DFT results

gas-phase reaction ReBr(CO)5 → ReBr(CO)4 + CO / a collision-limit estimate on ωB97M-V//PBE0-D3(BJ) (remark: not checked against measurements) / upper-limit estimate of log10(k∞ / s⁻¹) at T = 200 °C 4.4 / upper-limit estimate of log10(k∞ / s⁻¹) at T = 300 °C 6.8 / upper-limit estimate of log10(k∞ / s⁻¹) at T = 400 °C 8.5
gas-phase reaction Ru(PhEt)(cod) → Ru(PhEt) + cod, PhEt: ethylbenzene, cod: 1,5-cyclooctadiene / a collision-limit estimate on r2SCAN-D4//PBE0-D3(BJ) (remark: not checked against measurements) / upper-limit estimate of log10(k∞ / s⁻¹) at T = 200 °C -20.0 / upper-limit estimate of log10(k∞ / s⁻¹) at T = 300 °C -12.8 / upper-limit estimate of log10(k∞ / s⁻¹) at T = 400 °C -7.7
gas-phase reaction GaEt3(SMe2) → GaEt3 + Me2S / a collision-limit estimate on CCSD(T)//PBE0-D3(BJ) (remark: not checked against measurements) / upper-limit estimate of log10(k∞ / s⁻¹) at T = 200 °C 11.9 / upper-limit estimate of log10(k∞ / s⁻¹) at T = 300 °C 12.9
gas-phase reaction Mo(OEt)4 → Mo(OEt)3 + OEt / a collision-limit estimate on ωB97M(2)//PBE0-D3(BJ) (remark: not checked against measurements) / upper-limit estimate of log10(k∞ / s⁻¹) at T = 200 °C -16.0 / upper-limit estimate of log10(k∞ / s⁻¹) at T = 300 °C -9.8 / upper-limit estimate of log10(k∞ / s⁻¹) at T = 400 °C -5.4
gas-phase reaction GaHI2 → GaI2 + H / a collision-limit estimate on ωB97M(2)//PBE0-D3(BJ) (remark: not checked against measurements) / upper-limit estimate of log10(k∞ / s⁻¹) at T = 200 °C -16.9 / upper-limit estimate of log10(k∞ / s⁻¹) at T = 300 °C -11.1 / upper-limit estimate of log10(k∞ / s⁻¹) at T = 400 °C -7.0
gas-phase reaction SiHF3 → SiHF2 + F / a collision-limit estimate on CCSD(T)//PBE0-D3(BJ) (remark: not checked against measurements) / upper-limit estimate of log10(k∞ / s⁻¹) at T = 200 °C -57.6 / upper-limit estimate of log10(k∞ / s⁻¹) at T = 300 °C -44.4 / upper-limit estimate of log10(k∞ / s⁻¹) at T = 400 °C -35.2
gas-phase reaction NiCl2(tmeda) → NiCl(tmeda) + Cl, tmeda: tetramethylethylenediamine / a collision-limit estimate on ωB97M(2)//PBE0-D3(BJ) (remark: not checked against measurements; far from the other functionals) / upper-limit estimate of log10(k∞ / s⁻¹) at T = 200 °C -17.4 / upper-limit estimate of log10(k∞ / s⁻¹) at T = 300 °C -11.4 / upper-limit estimate of log10(k∞ / s⁻¹) at T = 400 °C -7.2
gas-phase reaction MoO(OH)4 → MoO(OH)3 + OH / a collision-limit estimate on PBE0-D3(BJ) (remark: not checked against measurements) / upper-limit estimate of log10(k∞ / s⁻¹) at T = 200 °C -13.3 / upper-limit estimate of log10(k∞ / s⁻¹) at T = 300 °C -7.7 / upper-limit estimate of log10(k∞ / s⁻¹) at T = 400 °C -3.8
gas-phase reaction MoCl3(OH)2 → MoCl3(OH) + OH / a collision-limit estimate on r2SCAN-D4//PBE0-D3(BJ) (remark: not checked against measurements) / upper-limit estimate of log10(k∞ / s⁻¹) at T = 200 °C -13.7 / upper-limit estimate of log10(k∞ / s⁻¹) at T = 300 °C -8.2 / upper-limit estimate of log10(k∞ / s⁻¹) at T = 400 °C -4.2
gas-phase reaction Mg(OMe)2 → Mg(OMe) + OMe / a collision-limit estimate on CCSD(T)//PBE0-D3(BJ) (remark: not checked against measurements) / upper-limit estimate of log10(k∞ / s⁻¹) at T = 200 °C -26.0 / upper-limit estimate of log10(k∞ / s⁻¹) at T = 300 °C -18.2 / upper-limit estimate of log10(k∞ / s⁻¹) at T = 400 °C -12.8
gas-phase reaction Mo(EtCp)2H2 → Mo(EtCp)2H + H / a collision-limit estimate on ωB97M-V//PBE0-D3(BJ) (remark: not checked against measurements) / upper-limit estimate of log10(k∞ / s⁻¹) at T = 200 °C -13.3 / upper-limit estimate of log10(k∞ / s⁻¹) at T = 300 °C -8.0 / upper-limit estimate of log10(k∞ / s⁻¹) at T = 400 °C -4.3
the gas-phase reaction MoCpEt(CO)3 → MoCpEt(CO)2 + CO / a collision-limit estimate on CCSD(T)//PBE0-D3(BJ) (remark: not checked against measurements) / upper-limit estimate of log10(k∞ / s⁻¹) at T = 200 °C 7.8 / upper-limit estimate of log10(k∞ / s⁻¹) at T = 300 °C 9.6 / upper-limit estimate of log10(k∞ / s⁻¹) at T = 400 °C 10.8